DFT results

The reaction O-H* + AlEt3 → O-AlEt2* + C2H6 (first ligand exchange) on m-HfO₂(1̄11) surface with mixed hydroxylation, 2.3 bridging and 2.3 terminal OH per nm² (A = 1.31 nm² per surface cell) was studied in transition-state theory on HSE06-D3(BJ)//r²SCAN+rVV10 (remark: r2SCAN+rVV10 missed its lab check on barriers; other bonds change too), where its base-10 logarithm of the rate constant (s⁻¹) at 100 °C, with the adsorbed state as the initial state equals 6.8, its base-10 logarithm of the rate constant (s⁻¹) at 200 °C, with the adsorbed state as the initial state equals 8.1, its base-10 logarithm of the rate constant (s⁻¹) at 300 °C, with the adsorbed state as the initial state equals 8.8 and its base-10 logarithm of the rate constant (s⁻¹) at 400 °C, with the adsorbed state as the initial state equals 9.4.